crystal  symmetry  system  functional  result
RuPt₂O₆  #162  -  r2SCAN+rVV10  formation energy from the elements -0.7 eV atom⁻¹
HfZrB4  P6/mmm  Na substituting for Zr, 1 in 4  r²SCAN  a-axis lattice constant 3.145 Å; c-axis length 7.088 Å; average bond length at the dopant site (12 nearest neighbors) 2.569 Å; ΔV_atom/V_atom 0.366 %